Calculated properties

We ran DFT-r2SCAN on Y2VRu5Si2 (space group P4/mbm) and found that its magnetic moment per atom is 0.00 μB/atom. We ran DFT-r2SCAN on La3MnFeS7 (space group P63) and found that its magnetic moment per atom is 0.00 μB/atom. We ran r2SCAN+U+rVV10 on HgVBr2 (space group P2/c) and found that its magnetic moment per atom is 0.00 μB/atom. When Ag2ZnNiF6 (space group P-1) is calculated with r2SCAN+U, the magnetic moment per atom is 0.00 μB/atom. We ran DFT-r2SCAN on Sr2GaTiS5 (space group Cmc21) and found that its magnetic moment per atom is 0.00 μB/atom. When (CH3NH3)2KRuBr6 (space group P-3m1) is calculated with r2SCAN+rVV10, the magnetic moment per atom is 0.04 μB/atom. When ZnMnF5 (space group P21/c) is calculated with r2SCAN+U, the magnetic moment per atom is 0.00 μB/atom. We ran r2SCAN+U on FrBa2Cr2F11 (space group I4/mmm) and found that its magnetic moment per atom is 0.00 μB/atom. When Zr3Co2Zn3 (space group P-62m) is calculated with DFT-r2SCAN, the magnetic moment per atom is 0.00 μB/atom. As measured, MnFeCrO4 (spinel, Fd-3m) has a saturation moment per atom of 0.03 μB. We ran r2SCAN+U on MnFeCrO4 (space group P4122) and found that its magnetic moment per atom is 0.43 μB/atom. We ran DFT-r2SCAN on Mn2Ni (space group Pnma) and found that its magnetic moment per atom is 0.00 μB/atom. We ran r2SCAN+rVV10 on Cu(SCN)2 (space group P-1) and found that its magnetic moment per atom is 0.00 μB/atom. When VFe4Pd15 (space group P4/mmm) is calculated with DFT-r2SCAN, the magnetic moment per atom is 0.97 μB/atom. When Fe2TaSi (space group Cmcm) is calculated with DFT-r2SCAN, the magnetic moment per atom is 0.00 μB/atom. When PbInPuCl6 (space group P-31c) is calculated with r2SCAN+rVV10, the magnetic moment per atom is 0.56 μB/atom. We ran r2SCAN+U on Mn3Fe2Nb(PO4)6 (space group P1) and found that its magnetic moment per atom is 0.00 μB/atom. We ran DFT-r2SCAN on Sc2TiAlO (space group P4/mmm) and found that its magnetic moment per atom is 0.00 μB/atom. We ran DFT-r2SCAN on Y2Co5Si4 (space group Fmmm) and found that its magnetic moment per atom is 0.00 μB/atom. When C14H9CuNO5 (space group P21) is calculated with r2SCAN+rVV10, the magnetic moment per atom is 0.03 μB/atom. When CrIrPt2 (space group P4/mmm) is calculated with DFT-r2SCAN, the magnetic moment per atom is 0.63 μB/atom. When CuPd2PtO6 (space group Cmmm) is calculated with r2SCAN+U, the magnetic moment per atom is 0.09 μB/atom. We ran r2SCAN+rVV10 on LaYBi (space group Cmcm) and found that its magnetic moment per atom is 0.27 μB/atom. We ran DFT-r2SCAN on Ti6Co7Ga16 (space group I4/mmm) and found that its magnetic moment per atom is 0.09 μB/atom. We ran r2SCAN+U on Sr2Co2O5 (space group P4/mmm) and found that its magnetic moment per atom is 0.00 μB/atom.